First-principles data

| Crystal | Space group | Case | Method | Result |
|---|---|---|---|---|
| intermetallic ScCoZn | P31m | neutral point defect Co_Zn, periodic cell with 27 atoms | DFT (PBEsol) | mean outward NN displacement Δr around the defect -0.162 Å; maximum displacement of a host atom from its unrelaxed position 0.243 Å |
| intermetallic RuRh8 | - | film, in (100) orientation,, ~8 Å thick ({110} of the parent cubic lattice), outermost Rh replaced by Au | HSEsol | calculated electronic band gap 0.0 eV |